1. WMoSSe3 (P3m1, #156): rev-vdW-DF2 unit-cell parameter a 3.268 Å, c 25.78 Å
2. Pr2Ni2I (P6_3/mmc, #194): PBE unit-cell parameter a 4.156 Å, c 17.14 Å, volumetric mass density 6.814 g/cm^3, mean distance to the closest neighbouring atom 2.839 Å, mean Ni–neighbor distance (3 nearest neighbors) 2.400 Å
3. LiAuCu (Imma, #74): PBE unit-cell parameter a 4.919 Å, b lattice parameter 5.511 Å, c 7.257 Å
4. K2BiNbO6 (Fm-3m, #225), nitrogen substitutional on oxygen, 1 in 18: PBE unit-cell parameter a 8.284 Å, average nearest-neighbor distance at the 2-coordinate dopant site 2.103 Å, relative variation of the volume per atom 1.304 %
5. Cd2ZnTe3 (P3m1), Ga substituting for Cd (site 1 of 2), 1 in 8: PBEsol unit-cell parameter a 4.478 Å, c 10.97 Å, average nearest-neighbor distance at the 4-coordinate dopant site 2.729 Å, relative variation of the volume per atom -0.090 %
6. IrPtSi2 (P2_1/m, #11): PBEsol unit-cell parameter a 5.420 Å, b lattice parameter 3.550 Å, c 6.034 Å, volumetric mass density 12.69 g/cm^3, mean distance to the closest neighbouring atom 2.408 Å, conventional unit cell angle β 90.60 deg
7. In4Sn3Pb (I-42m, #121), aluminum substitutional on lead, 1 in 4: PBEsol unit-cell parameter a 8.271 Å, c 6.258 Å, average nearest-neighbor distance at the 6-coordinate dopant site 2.959 Å, relative variation of the volume per atom -1.332 %
8. ZrVC2 (P4/mmm, #123): LDA unit-cell parameter a 3.121 Å, c 4.355 Å
9. Ga2AlAs3 (Cm, #8), zinc substitutional on gallium (site 2 of 2), under -1.6% of biaxial strain in the (10-10) plane ({211} on the underlying cubic axes), 25% Zn: PBE unit-cell parameter a 7.112 Å, b lattice parameter 4.006 Å, c 9.808 Å, average nearest-neighbor distance at the 4-coordinate dopant site 2.471 Å, relative variation of the volume per atom -0.151 %
10. TiVGe2Si2 (C2, #5): PBEsol unit-cell parameter a 4.774 Å, b lattice parameter 8.254 Å, c 4.888 Å, volumetric mass density 5.924 g/cm^3, mean distance to the closest neighbouring atom 2.532 Å, conventional unit cell angle β 119.1 deg
11. ordered Si0.5Ge0.5 (R3m, #160), phosphorus substitutional on germanium (site 2 of 7), 14.3% P: r2SCAN unit-cell parameter a 3.928 Å, c 65.92 Å, average nearest-neighbor distance at the 4-coordinate dopant site 2.348 Å, relative variation of the volume per atom -1.740 %
12. LuSi2NbO8 (I-4m2, #119): PBE unit-cell parameter a 6.658 Å, c 5.972 Å
13. WC-type TaC (P-6m2): PBEsol unit-cell parameter a 3.025 Å, c 2.862 Å
14. gamma-CuBr (F-43m), Mn substituting for Cu, 1 in 16: PBEsol unit-cell parameter a 5.640 Å, average nearest-neighbor distance at the 4-coordinate dopant site 2.514 Å, relative variation of the volume per atom 1.678 %
15. 211 MAX phase Nb2AlC, boron substitutional on carbon, 1 in 8: PBEsol unit-cell parameter a 3.096 Å, c 13.87 Å, average nearest-neighbor distance at the 6-coordinate dopant site 2.199 Å, relative variation of the volume per atom 0.568 %
16. Li4AgF5 (R-3m, #166), cadmium substitutional on silver, 1 in 4: PBE unit-cell parameter a 2.939 Å, c 38.88 Å, average nearest-neighbor distance at the 6-coordinate dopant site 2.486 Å, relative variation of the volume per atom 1.047 %